r2SCAN+rVV10 predicts that cubic TiW(100) [bcc (100)]/olivine-type BeAl2O4(010) (remark: this method failed a lab check: work of separation) has a work of separation W_sep of 2.08 J/m2.
dielectric-dependent PBE0 predicts that 4H-SiC with a Sc0.6Zr0.4O1.7 overlayer (remark: a learned potential made the glass) has a calculated E_g (insulator) of 5.636 eV.
r2SCAN+rVV10 with HSE06 band edges predicts that orthorhombic SiSe2(110)/rhombohedral CuAlO2(01-12) has a VBO (SiSe2 relative to CuAlO2) of -0.68 eV and a CBO (SiSe2 relative to CuAlO2) of -1.52 eV.
r2SCAN+rVV10 gives SrHfO3(001) (orthorhombic perovskite structure) covered by Ru(0001) (remark: this method failed a lab check: a work of adhesion's change between two substrates) a work of separation W_sep of 1.66 J/m2, a W_ad (capped at 2γ_metal) of 1.66 J/m2 and a contact angle (CA) of 119 degrees.